First-principles data

Task: estimate the HSE06+D3(BJ) result for C14H12N2Se4 [P-1] (at 2 GPa).
Answer: calculated electronic band gap 1.05 eV

Task: estimate the HSE06 result for Ca4SnGeTe6 [C2/m, no. 12].
Answer: volume 31.6 Å3/atom

Q: What does HSE06 give for CsNiIrCl6 [P312, no. 149]?
A: The magnetization M is 0.22 μB per atom.

Q: What does PBEsol give for CsKInBi [R3m, no. 160]?
A: The B0 is 10 GPa.

Task: estimate the PBEsol+DMFT result for Na2CuSbS4 [Amm2] (+3% biaxial strain in the (001) plane, other dimensions held).
Answer: calculated electronic band gap 0.00 eV

Task: estimate the PET-OMat-S (machine-learned potential) result for MgFePd6 [I4mm, no. 107] (remark: without LO-TO splitting).
Answer: top zone-centre optical mode 246 1/cm

Q: What does GW (G₀W₀@r2SCAN) give for InGaO3 II (under +2.25% shear between [11-20] and [0001])?
A: The calculated electronic band gap is 3.33 eV.
Measurements on unstrained InGaO3 (β-Ga2O3 type, C2/m) find a band gap of 3.3 eV (approximate).

Task: estimate the PET-OMat-S (machine-learned potential) result for MgErNi4 [F-43m, no. 216].
Answer: formation energy from the elements -0.42 eV per atom

Q: What does rev-vdW-DF2 give for SnAu2H8 [P-1]?
A: The volume is 11.4 Å3/atom.

Q: What does PBEsol give for Pt3Ir2Co5 [P3m1, no. 156]?
A: The formation energy from the elements is 0.10 eV per atom.

Task: estimate the HSE06 result for PdCu6Al7 [P2/m].
Answer: volume 13.4 Å3/atom

Task: estimate the PBEsol result for Fe3Pt2PdNi6 [Pmm2, no. 25] (at 7.5 GPa).
Answer: longest center-to-vertex distance in the Pt coordination polyhedron 2.644 Å and relative volume change -3.053 %